When trigonal Al2YSi2 in P-3m1 is calculated with PET-OMAD-S (machine-learned potential), the shear modulus (Hill average) is 37.53 GPa, the Young's modulus (Hill average) is 97.44 GPa, the elastic constant C11 is 123.3 GPa, the elastic constant C12 is 58.10 GPa, the elastic constant C13 is 60.01 GPa and the elastic constant C33 is 121.7 GPa. We ran DFT-PBEsol on tetragonal ordered Ga0.5Al0.5As in P-4m2 (at the lattice parameters of GaAlP2) and found that its shear modulus (Hill average) is 41.32 GPa, its Young's modulus (Hill average) is 110.8 GPa, its elastic constant C11 is 181.3 GPa, its elastic constant C12 is 67.75 GPa and its elastic constant C13 is 97.67 GPa.